DFT results

Q: What does r²SCAN give for rhombohedral LiNbO3 (lithium niobate) (R3c, rhombohedral) (LiNbO3-type, (0001)[-1100] shear, other stress components relaxed)?
A: The ΔV/V0 at shear strain γ = 1.4% is 0.0 %, the ΔV/V0 at shear strain γ = 3.5% is 0.1 %, the ΔV/V0 at shear strain γ = 7% is 0.6 %, the ΔV/V0 at shear strain γ = 10.5% is 1.3 %, the ΔV/V0 at shear strain γ = 14% is 2.3 % and the ΔV/V0 at shear strain γ = 17.5% is 3.7 %.

Task: estimate the transition-state theory on HSE06-D3(BJ)//r2SCAN+rVV10 result for the reaction Si2H6(g) → Si2H5* + H* (dissociative adsorption) at the two atoms of one dimer (bare Si and bare Si) on bare Si(001)-2×1 surface with one As atom buried just below the reaction site (2.36 nm² supercell) (remark: r2SCAN+rVV10 missed its lab check on barriers; a lower path may exist; its electronic state is in doubt).
Answer: log10 of the rate constant in s⁻¹ from the adsorbed state at 800 °C 10.1 and log10 of the rate constant in s⁻¹ from the adsorbed state at 1000 °C 10.4

Q: What does transition-state theory on rev-vdW-DF2//r2SCAN+rVV10 give for the reaction AlH3(NMe3) → AlH2(NMe3)* + H* (AlH3(NMe3) = trihydrido(trimethylamine)aluminium) at a full inhibitor layer of aniline (bound by aniline → C6H6N* + ½ H2; 1.9 per nm²), less one molecule per cell, on clean (0001) surface of ruthenium (A = 1.57 nm², P = 10 Pa) (remark: not checked against measurements; assumes that the H is carried off; with estimated vibrations)?
A: The log10 of net reaction events per site per second at 150 °C, disregarding competing reactions is 4.4, the log10 of net reaction events per site per second at 250 °C, disregarding competing reactions is 4.4 and the log10 of net reaction events per site per second at 350 °C, disregarding competing reactions is 4.3.

Q: What does r2SCAN-D4//ωB97X-D3(BJ) give for ZrCl2(OAc)⁻ formation by electron attachment to gas-phase ZrCl3(OAc) with loss of a neutral chlorine atom (remark: not checked against measurements; a ground state's spin is unsure)?
A: The thermochemical reaction threshold ΔE(0 K) is 3.87 eV.

Q: What does r²SCAN give for an O atom (bonded to 2 Ga and 1 Zn; 3.58 Å from the defect) at interstitial H (charge -1; as H on metal; nearest metals In at 1.7 Å, Ga at 1.9 Å, Ga at 2.9 Å, In at 3.4 Å and In at 3.5 Å) in am-InGaZnO4 (remark: such values missed their lab check; a learned potential made the glass; usually not the lowest form at this charge)?
A: The nuclear quadrupole coupling constant C_Q of ¹⁷O is 5.75 MHz and the asymmetry parameter of the nuclear quadrupole interaction is 0.66.

Q: What does ωB97M-V//ωB97X-D3(BJ) give for the gas-phase dissociative ionization e⁻ + CF3CH=CHCF3 → CF3CHCCF3 + H⁺ + 2 e⁻ (parent molecule: (E)-1,1,1,4,4,4-hexafluoro-2-butene)?
A: The thermochemical reaction threshold ΔE(0 K) is 18.38 eV.

Q: What does r2SCAN ΔSCF on r2SCAN+rVV10 geometries give for a C atom (in C2H6Al; bonded to 3 H and Al) of reacted AlMe2Cl (split into C2H6Al (on Mo) and Cl (on Mo)) on pristine molybdenum (110) substrate (adsorption density 0.89 nm⁻²) (remark: its lab check passed, but had no case like this; other products may be lower)?
A: The C 1s XPS peak position on a Fermi-referenced binding-energy scale calibrated with one measured line is 283.26 eV.

Task: estimate the r2SCAN+rVV10//rev-vdW-DF2 result for the adsorbate reaction HI* + F* ⟶ HF* + I* on the (110) surface of tungsten (remark: not checked against measurements).
Answer: energy of reaction with all species adsorbed separately -0.85 eV

Task: estimate the transition-state theory on rev-vdW-DF2//r2SCAN+rVV10 result for the etch step (*Ge)(*Si)(*SiCl)GeCl + Cl2(g) → (*Si)(*SiCl)GeCl2 + *GeCl (Cl2 breaking the Ge-Ge back bond) on dimerized Si0.5Ge0.5(100)-(2×1) with all dimer atoms singly capped by chlorine (at the Ge that starts bonded to Cl at 2.16, Si at 2.40, Si at 2.47 and Ge at 2.44 Å, whose 2.44 Å bond breaks, 1.22 nm² cell) (remark: r2SCAN+rVV10 missed its lab check on barriers; a lower path may exist; one random arrangement of the alloy).
Answer: log₁₀ of the barrier-crossing rate (s⁻¹ per free site) from the gas phase at 25 °C and 1 Torr -9.9, log₁₀ of the barrier-crossing rate (s⁻¹ per free site) from the gas phase at 250 °C and 1 Torr -4.9, log₁₀ of the barrier-crossing rate (s⁻¹ per free site) from the gas phase at 600 °C and 1 Torr -2.0, log10 of the rate constant in s⁻¹ for reaction from the adsorbed state at 25 °C -3.1 and log10 of the rate constant in s⁻¹ for reaction from the adsorbed state at 250 °C 2.9

Task: estimate the LDA result for ZrO2:Al,Y (antipolar Pbca, Al = 6.25% of cations, Y = 6.25% of cations, compensating V_O = 3.12% of O sites) (fully relaxed, single Zr28Al2Y2O62 SQS) (remark: not checked against measurements; a more distorted form of the stress-free polar phase is lower).
Answer: energy referenced to the polar Pca21 structure -22.9 meV per formula unit

Q: What does HSE06 ΔSCF on r2SCAN geometries give for an O atom (neighbours Ga at 1.83 Å (which has 3 O), Ga at 1.94 Å (4 O), Zn at 2.07 Å (4 O); 1.97 Å from the defect) at an O vacancy holding one H (charge +1; as H on metal; the missing O was bonded to 3 Ga; nearest metals Ga at 1.7 Å, Ga at 1.9 Å, Ga at 2.0 Å, Zn at 3.5 Å and Zn at 3.5 Å) in amorphous In-Ga-Zn oxide (In:Ga:Zn = 1:3:2) (remark: not checked against measurements; a learned potential made the glass; without the cell's charged background, about 0.2 eV higher per unit of positive charge)?
A: The EB(O 1s) − ⟨EB(O 1s, defect-free film)⟩ is 0.19 eV.

Q: What does HISS give for an O vacancy near the interface of SiO2 on Si0.75Ge0.25(001) strained to Si (0.9 Å into the Si0.75Ge0.25 from interface 1, total charge 0, reaction: Si-Si + H2O → Si-OH + H-Si) (remark: one path at one site in one model; not checked against measurements)?
A: The relative energy of the initial state (zero: separated neutral site and H2O gas molecule) is -0.09 eV, the ETS relative to neutral site + H2O(g) is 0.94 eV and the EFS relative to neutral site + H2O(g) is -0.86 eV.

Task: estimate the RPBE result for P grain boundary diffusion along the Σ9 (221)[1-10] symmetric tilt boundary in fcc Cu (remark: the same calculation in r2SCAN missed its lab check).
Answer: E(substitutional P) − E(most stable P state there) 0.00 eV, energy of substitutional P paired with an Cu-site vacancy, relative to the lowest-energy P state there 0.31 eV and P interstitial(cy) energy relative to the P ground-state configuration there 0.24 eV

Q: What does PBEsol ΔSCF on r2SCAN+rVV10 geometries give for a surface O atom (bonded to Si, and to Ga of the adsorbate; 0.3 Å below the adsorbate-free surface's top heavy atom) beside the adsorbed product of the step O-GaMe2* + H2O → O-GaMe(OH)* + CH4 (earlier: GaMe3 binds at O-H and loses Me as CH4) on α-cristobalite SiO2(101) with 4.9 Q³ silanols/nm² (adsorption density 0.61 nm⁻²) (remark: its lab check passed, but had no case like this; the product may have lower forms)?
A: The binding energy Eb of the oxygen 1s level with respect to the vacuum level of the surface without adsorbates (calibrated to one measured line) is 536.75 eV and the O 1s BE shift from the substrate signal is -1.19 eV.

Q: What does r²SCAN give for 90° Shockley partials in cubic ZnTe (zinc telluride) (F-43m, cubic) (slip vector 1/6⟨112⟩ on (111), dislocation line ∥ ⟨110⟩, minimum-energy core of those found, 20 Å between the two cores of the dipole) (remark: not checked against measurements; the cell has little or no gap, so it may not be converged)?
A: The shortest Zn–Te bond at the Te dislocation core is 2.59 Å and the maximum Zn–Te bond length at the Te core is 2.74 Å.

Task: estimate the rev-vdW-DF2 result for Al(C5H7O2)(CH3) adsorbed on Rh(211) (acac: acetylacetonate).
Answer: shortest Al-Rh distance (adsorbate Al, surface Rh) 2.45 Å, shortest C-Rh distance (adsorbate C, surface Rh) 2.14 Å, shortest O-Rh distance (adsorbate O, surface Rh) 2.19 Å, d_Al–C of the adsorbed species 2.27 Å, longest intra-adsorbate C-C bond length 1.50 Å and longest aluminum-oxygen bond length in the adsorbate 1.90 Å